DFT results

Task: estimate the r²SCAN+rVV10 with HSE06 band edges result for cerium at the cadmium position (Ce_Cd) in ordered Cd₀.₇₅Zn₀.₂₅Te (I-42m, #121) (site 2a at 0 0 0) (remark: further charges may be stable).
Answer: unpaired electrons (charge +1) 1

Task: estimate the r2SCAN result for the (001) surface of Sc4MgRh5 (P4/mmm) (ending in Mg over Rh).
Answer: work function 2.9 eV

Task: estimate the HSE06 result for interstitial oxygen (Oᵢ) in K₃OI (Pm-3m, #221) (remark: further charges may be stable).
Answer: transition level above valence band (0/-1) 2.04 eV, transition level below conduction band (0/-1) 0.33 eV, transition level above valence band (-1/-2) 2.25 eV and transition level below conduction band (-1/-2) 0.13 eV

Q: What does r2SCAN give for Mg/Zn site exchange in MgZrZn (P4mm, #99) (charge: 0)?
A: The energy to exchange two nearby atoms is 0.50 eV.

Q: What does r²SCAN+rVV10 with HSE06 band edges give for a missing selenium atom (V_Se) in Ag₂CdSiTeSe₃ (Cm, #8) (site 2a at 0.85 0 0.7)?
A: The unpaired electrons (charge 0) is 0.00 and the unpaired electrons (charge -1) is 1.

Q: What does r2SCAN give for the (001) surface of YPdZn2 (Cmcm) (ending in Zn over YPd)?
A: The surface energy is 1.3 J/m2.

Q: What does r²SCAN with HSE06 band edges give for a ruthenium interstitial (Ruᵢ) in monoclinic ZrO₂ (remark: further charges may be stable)?
A: The transition level above valence band (+4/+3) is 1.28 eV, the transition level below conduction band (+4/+3) is 3.93 eV, the transition level above valence band (+3/+2) is 1.96 eV, the transition level below conduction band (+3/+2) is 3.25 eV, the transition level above valence band (0/-2) is 4.46 eV and the transition level below conduction band (0/-2) is 0.74 eV.

Task: estimate the HSE06 result for the (100) facet of Ba₂Gd(BO₃)₂Cl (P2₁/m, #11) (O-terminated, with Ba beneath, from the bulk band edges).
Answer: ionization energy 6.6 eV

Q: What does r2SCAN give for a neutral missing germanium atom (V_Ge) in ordered TiGe₀.₅Si₁.₅ (C222₁, #20) (Ge-rich) (remark: ends as Si on Ge's site beside a vacancy of Si)?
A: The formation energy is 1.9 eV.

Task: estimate the HSE06 result for the (001) facet of Y₂Co(SO₄)₂(TeO₃)₂ (P-1, #2) (Y-terminated, with O beneath, from the bulk band edges).
Answer: electron affinity 2.8 eV

Task: estimate the DD-RSH-CAM result for P on C's site in MgB12C2 (Imma).
Answer: transition level above valence band (+1/0) 3.02 eV and transition level below conduction band (+1/0) 0.05 eV

Task: estimate the r2SCAN result for Hg/Zn site exchange in Hg₂ZnS₃ (P3m1, #156) (charge: 0).
Answer: energy to exchange two nearby atoms -0.36 eV